DFT results

r2SCAN+rVV10 run on Ag3 Ba2 Sb5 (C2/c, No. 15) finished: electrons per atom (filled shells, Ba 5p) = 6.0, band centre from the Fermi level (filled shells, Ba 5p) = -14.11 eV, electrons per atom (filled shells, Ag 4d) = 9.8, band centre from the Fermi level (filled shells, Ag 4d) = -5.14 eV, electrons per atom (filled shells, Sb 5s) = 1.8, band centre from the Fermi level (filled shells, Sb 5s) = -9.34 eV
r2SCAN run on Ca1 Li2 S4 Zr1 (P2/m, No. 10) finished: electron density of states mass = 0.86 m_e, effective density of conduction states at 300 K = 2e+19 per cm³, distance to the next conduction band = 1.44 eV, hole mass = 1.0 m_e, hole density of states mass = 3.2 m_e, effective density of valence states at 300 K = 1.5e+20 per cm³
r2SCAN run on B2 Na2 O10 Te1 Y2 (P21/c, No. 14) finished: field gradient Vzz (B) = 2.68 ×10²¹ V/m², field gradient's asymmetry (B) = 0.42, quadrupole coupling size (B) = 2.63 MHz, highest NQR line (B) = 1.35 MHz, field gradient Vzz (Te) = 15.5 ×10²¹ V/m², field gradient's asymmetry (Te) = 0.29
r2SCAN+U run on Bi1 Mn1 O4 (I41md, No. 109) finished: states at Fermi level with spin-orbit coupling = 0.11 per eV per atom
r2SCAN run on Co4 Ni1 Pt2 Rh2 (C2/m, No. 12) finished: electrons per atom (filled shells, Pt 5d) = 9.0, band centre from the Fermi level (filled shells, Pt 5d) = -3.82 eV
r2SCAN+U run on Cr1 O8 P2 Ti1 (P1, No. 1) finished: elastic constant (C45) = 2.2 GPa, elastic constant (C46) = 3.7 GPa, elastic constant (C56) = -3.3 GPa
r2SCAN run on La2OSeF2 (R-3m) finished: electrons per atom (filled shells, Se 4p) = 4.7, band centre from the valence band top (filled shells, Se 4p) = -1.00 eV, electrons per atom (filled shells, F 2p) = 5.5, band centre from the valence band top (filled shells, F 2p) = -4.98 eV
r2SCAN run on Co1 Ni1 V2 (P4/mmm, No. 123) finished: volume = 11.6 Å³/atom
r2SCAN run on Ca2Pt8Si (Amm2) finished: mean interband ε2 from 800 to 2500 nm = 48
r2SCAN+U run on Ac2 Co1 Fe1 O6 (P4/mmm, No. 123) finished: formation energy = -2.70 eV/atom
r2SCAN run on Ag4 Mg2 Sr3 (C2/m, No. 12) finished: reflectance (450 nm) = 72 %, reflectance (550 nm) = 75 %, reflectance (633 nm) = 74 %, reflectance (650 nm) = 74 %
r2SCAN+U run on Fr2NaFeF6 (Fm-3m) finished: distance to the next valence band of its spin = 0.00 eV